Calculated properties

α-quartz SiO<sub>2</sub> in P3<sub>2</sub>21, carbon–tin defect pair (C<sub>Si</sub>–Sn<sub>Si</sub>), charge +1, spin 1/2, about C1 symmetry, nucleus: Si with 4 O at 1.61 to 1.62 Å, 3.44 Å from the atom with the most spin by DD-PBE0 on HSE06 geometries → spin density integrated over the atom's Voronoi cell 0.000 electrons
monoclinic HfO2 in P21/c, Mn on Hf's site, charge 0, spin 3/2, about C1 symmetry, nucleus: Mn with 6 O at 1.84 to 2.16 Å, part of the defect and with the most spin by r2SCAN on HSE06 geometries → spin density integrated over the atom's Voronoi cell 2.938 electrons
c-Si, aluminum–carbon defect pair (Al<sub>Si</sub>–C<sub>i</sub>), charge 0, spin 1/2, about C2v symmetry, nucleus: Si with 4 Si at 2.34 to 2.36 Å, 5.26 Å from the atom with the most spin, mean of 4 alike by DD-PBE0 on HSE06 geometries → spin density integrated over the atom's Voronoi cell 0.013 electrons
β-Si<sub>3</sub>N<sub>4</sub>, silicon self-interstitial, charge -1, spin 1/2, about Cs symmetry, nucleus: Si with 1 N at 2.08 Å and 1 Si at 2.28 Å, part of the defect and with the most spin by DD-PBE0 on HSE06 geometries → spin density integrated over the atom's Voronoi cell 0.649 electrons
zinc blende SiGe, vacancy–hydrogen defect pair (V<sub>Si</sub>–H<sub>i</sub>), an ordered alloy, charge -1, spin 1, about C3v symmetry, nucleus: Ge with 4 Si at 2.40 to 2.42 Å, 4.09 Å from the atom with the most spin, mean of 6 alike by PBEsol on HSE06 geometries → spin density integrated over the atom's Voronoi cell 0.029 electrons
4H-SiC in P6<sub>3</sub>mc, hydrogen–hydrogen defect pair (H<sub>i</sub>–H<sub>i</sub>), 4H polytype, charge -1, spin 1/2, about C1 symmetry, nucleus: Si with 4 C at 1.88 to 1.89 Å, 3.95 Å from the atom with the most spin by PBEsol on HSE06 geometries (remark: this charge is never the stable one) → spin density integrated over the atom's Voronoi cell 0.017 electrons
A-type La<sub>2</sub>O<sub>3</sub>, oxygen monovacancy, charge -1, spin 1/2, on the O site with 6 La at a mean 2.73 Å, about C3v symmetry, nucleus: La with 6 O at 2.37 to 2.85 Å, 3.72 Å from the atom with the most spin, mean of 3 alike by DD-PBE0 on HSE06 geometries (remark: this charge is never the stable one; the defect's images may have set the spin's place) → spin density integrated over the atom's Voronoi cell 0.078 electrons
rutile SnO2 in P42/mnm, Fe on Sn's site, charge -1, spin 5/2, about D2h symmetry, nucleus: Sn with 6 O at 2.06 to 2.07 Å, 5.86 Å from the atom with the most spin, mean of 4 alike by r2SCAN on HSE06 geometries → spin density integrated over the atom's Voronoi cell 0.000 electrons